Calculations on MgZrCuAg in F-43m with DFT (PBEsol) yield a θ$_{D}$ from the mean sound velocity of 319.0 K.
With PET-MAD-S 1.6 (machine-learned potential), we obtain for In$_{3}$Ga$_{2}$AsP$_{4}$ in #44 a θ$_{D}$ from the mean sound velocity of 320.3 K.
With DFT (PBEsol), we obtain for HgGeSb$_{2}$ in #166 a θ$_{D}$ from the mean sound velocity of 189.1 K.
With DFT (PBEsol), we obtain for SrBeAsH in #156 a θ$_{D}$ from the mean sound velocity of 444.0 K.
With DFT (PBEsol), we obtain for SrCu$_{2}$O$_{4}$ in #53 a θ$_{D}$ from the mean sound velocity of 376.9 K.
With HSE12, we obtain for RbNa$_{2}$Sc$_{3}$S$_{6}$ in #8 a θ$_{D}$ from the mean sound velocity of 361.4 K.
Calculations on Sr$_{4}$AlGa$_{3}$O$_{10}$ in #42 with DFT (PBEsol) yield a θ$_{D}$ from the mean sound velocity of 445.2 K.
With SevenNet-0 (machine-learned potential), we obtain for LuGa$_{3}$SiGe$_{3}$O$_{14}$ in #12 a θ$_{D}$ from the mean sound velocity of 474.9 K.